Compound, Space group, System, Theory, Remark, Surface energy σ [J/m2]
hexagonal cesium dithionate, P6₃mc, (101̄1) facet, r2SCAN+rVV10, -, 0.3
rhombohedral LaTlSe₂, R3̄m, (0001) facet, r2SCAN+rVV10, may be polar, 0.8
tetragonal CuNb₂Ti, P4/nmm, (103) facet, r2SCAN, -, 2.2
ScTi2B6, P6/mmm, (10-11) surface, r2SCAN, -, 3.5
trigonal SnGa₃NaP₄, P3m1, (0001) facet, r2SCAN+rVV10, may be polar, 0.7
orthorhombic In₃KCl₆, Pmc2₁, (110) facet, r2SCAN+rVV10, perhaps lowered by a distortion, 0.1
tetragonal Tl₂Sc₅O₂, P4/mmm, (001) facet, r2SCAN, -, 1.3
SrBiCoTiO6, P4mm, (112) surface, r2SCAN, may be polar, 1.0